First-principles data

We ran r2SCAN+rVV10 on the reaction SiH4(g) + Cl* → H* + SiH3Cl(g) (exchange with a surface group; the two bonds swap partners) at a surface Si atom on Si(001)-(2×1)-Cl surface (lateral cell area of 2.36 nm²) (remark: not checked against measurements) and found that its pre-reaction adsorption energy, negative when bound is -0.13 eV, its reaction energy after desorption of the gaseous product, relative to the separated reactants is -0.01 eV and its ΔE<sub>rxn</sub> from the separated reactants to the adsorbed products, prior to desorption is 0.07 eV. We ran r2SCAN+rVV10 on the reaction O-Hf(NEtMe)3* + glycol → O-Hf(NEtMe)2(OCH2CH2OH)* + HNEtMe (co-reactant's ligand exchange; following O-H* + Hf(NEtMe)4 → O-Hf(NEtMe)3* + HNEtMe; the grafted Hf is bonded to one O and one OH of the surface) on α-cristobalite SiO<sub>2</sub>(101) surface with a single-silanol density of 4.9 nm⁻² (lateral cell area of 1.63 nm²) (remark: not checked against measurements) and found that its pre-reaction adsorption energy, negative when bound is -1.06 eV, its reaction energy after desorption of the gaseous product, relative to the separated reactants is -0.95 eV, its reaction energy from separated reactants to separated products, best site found is -1.33 eV, its ΔE<sub>rxn</sub> from the separated reactants to the adsorbed products, prior to desorption is -1.88 eV and its desorption energy E<sub>des</sub> (gaseous product) is 0.93 eV.